When C2HgN2Se2 (space group C2/m) (at 1 GPa) is calculated with rev-vdW-DF2, the electron band mass is 0.72 m_0.

We ran optB88-vdW on La8 S1 Se1 Te4 W2 (space group C2/m) (at the lattice parameters of La₈Sb₂Te₄SeS) and found that its electronic DOS in a window of about ±0.4 eV centered on the Fermi energy is 0.794 states/eV per atom.